Cs2RbCa2F7 (I4/mmm); r2SCAN + SOC; spin-splitting energy ΔE (VB): 0.00 meV; linear spin-splitting coefficient for holes: 0.00 eV Å; spin splitting of the conduction band: 0.00 meV; conduction-band spin-splitting coefficient α: 0.00 eV Å
AgInO(SO4) (C2/c); r2SCAN + SOC; spin-splitting energy ΔE (VB): 0.00 meV; linear spin-splitting coefficient for holes: 0.00 eV Å; spin splitting of the conduction band: 0.00 meV; conduction-band spin-splitting coefficient α: 0.00 eV Å
gallium orthoarsenate (Cmcm); r2SCAN + SOC; spin-splitting energy ΔE (VB): 0.00 meV; linear spin-splitting coefficient for holes: 0.00 eV Å; spin splitting of the conduction band: 0.00 meV; conduction-band spin-splitting coefficient α: 0.00 eV Å
C8N4S3 (P21/c); r2SCAN + SOC; spin-splitting energy ΔE (VB): 0.00 meV; linear spin-splitting coefficient for holes: 0.00 eV Å; spin splitting of the conduction band: 0.00 meV; conduction-band spin-splitting coefficient α: 0.00 eV Å